With r²SCAN+rVV10, we obtain for a neutral vacancy on the selenium sublattice in Pd2AuSe6 (R-3) a change of the net moment by a vacancy of 0.00 μB. With r2SCAN, we obtain for a neutral vacancy on the barium sublattice in barite (barium sulfate) a change of the net moment by a vacancy of 2 μB. With HSE06, we obtain for a neutral vacancy on the oxygen sublattice in cubic gadolinium pyrogermanate a change of the net moment by a vacancy of 0.00 μB. With r2SCAN, we obtain for a neutral vacancy on the thallium sublattice in TlAcW2O8 (I-4) a change of the net moment by a vacancy of 0.00 μB. With r2SCAN, we obtain for a neutral vacancy on the aluminum sublattice in Fe2VAl (F-43m) a change of the net moment by a vacancy of 4.7 μB. Calculations on a neutral vacancy on the platinum sublattice in NbPtAl (F-43m) with r2SCAN yield a change of the net moment by a vacancy of 0.00 μB. With r2SCAN, we obtain for a neutral O vacancy in NiCr3Ru4(BO3)8 (P-1) a change of the net moment by a vacancy of 2 μB. With r2SCAN, we obtain for a neutral vacancy on the oxygen sublattice in Y2IrO6 (P2_1/c) a change of the net moment by a vacancy of 2.59 μB.